DFT results

We ran r2SCAN molecular dynamics on the recoil ejection of SiCl from the surface of Si(100)-(2×1), with one H on each dimer atom, then modified (H replaced by Cl: 6.8 per nm²) (kick along the outward normal to the group SiCl as a whole, which has 3 Si-Si bonds to the surface and whose Si lies 1.94 Å below the highest atom, 1.18 nm² cell at 0 K, one trajectory after a recoil of 9.526 eV) and found that its kinetic energy of the SiCl along the normal (at 9.72 fs) is 8.56 eV, its kinetic energy of the SiCl along the normal (at 20.19 fs) is 6.45 eV, its kinetic energy of the SiCl along the normal (at 33.85 fs) is 3.97 eV, its kinetic energy of the SiCl along the normal (at 50.62 fs) is 2.57 eV, its kinetic energy of the SiCl along the normal (at 69.29 fs) is 1.84 eV and its kinetic energy of the SiCl along the normal (at 91.66 fs) is 1.24 eV.